Computed values

Compound & Space group & System & Method & Result \\
\hline
cubic LiZrIrSn & F$\bar{4}$3m & - & HSE06 & bulk modulus K 156 GPa \\
NaHSe & P4mm & - & rev-vdW-DF2 & calculated band-gap energy 1.64 eV \\
Rb3CoH6 & Fm-3m & +1.2% biaxial strain in the (111) plane & TASK & calculated minimum direct energy gap 2.937 eV \\
orthorhombic PtNi$_5$Si$_6$ & Pmm2 & - & LDA & average volume per atom 11.7 Å^3/atom \\